DFT results

Crystal	Space group	System	Method	Remark	Result
MgSc2TiO	P4/mmm	-	LDA	-	density of states N(E) averaged over approximately E_F ± 0.2 eV 0.755 states/eV per atom
Bi2CF2	P-3m1	-	r2SCAN	doubtful: it includes the strain energy of another functional's geometry	ΔE_f -0.63 eV per atom
V2Ir3Ag	P4/mmm	-	PET-OMAD-S (machine-learned potential)	-	atomic volume 14.0 Å3/atom
lutetium polonide	R-3m	-	optB86b-vdW+U+SOC	-	calculated band gap E_g 0.00 eV
Fe3Co4Pd	Pm	(001) in-plane biaxial strain of -0.75%	PBEsol	-	distance from Pd to its farthest first-shell neighbor 3.082 angstrom; perpendicular strain ε_⊥ along the (001) normal 1.182 %
Ba2SrZr2HfO9	P-3m1	-	HSE06	-	average electron effective mass 0.48 m_0
In4SeS	Amm2	+0.5% biaxial strain in the (001) plane	r2SCAN	-	density of states N(E) averaged over approximately E_F ± 0.2 eV 0.209 states/eV per atom; energy difference ΔE with respect to the unstrained lattice 0.264 meV/atom; direction-averaged in-plane stress σ_ip (positive for tension) 0.312 GPa
zinc selenate	I41/a	with the lattice vectors of ZnMoO4	PBE0	-	calculated direct band gap 4.223 eV
CoAgCuAl	Pmmm	-	MACE-MPA-0 (machine-learned potential)	-	atomic volume 13.5 Å3/atom
NiRh7Pd2	C2	(001) in-plane biaxial strain of +0.8%	PBEsol	-	total magnetic moment per atom 0.07 μB/atom
fcc Ar	Fm-3m	-	rVV10	doubtful	hole conductivity effective mass (directional harmonic mean) 2.240 m_0
tungsten dioxide	Fm-3m	-	rSCAN	-	density of states N(E) averaged over approximately E_F ± 0.2 eV 1.554 states/eV per atom; Fermi velocity averaged over the Fermi surface 1.905 10⁵ m/s